Simulation summary

formula & symmetry & method & remark & highest optical phonon frequency at Γ [cm-1] \\
\hline
MgCuSe2 & P-6m2 & PBEsol & without LO-TO splitting & 321 \\